Task: estimate the HSE06 + Boltzmann transport with a constant mean free path result for ZrKS2 (No. 166) (r2SCAN structure) (remark: the same calculation in r2SCAN missed its lab check; the lattice has imaginary phonons at 295 K in one or more functionals; so anisotropic that a polycrystal's value can lie far from the mean; numerically unsure, as it hardly conducts in one direction).
Answer: apparent carrier concentration from the magnitude of the mean Hall coefficient at 295 K 1.80 ×10²² cm⁻³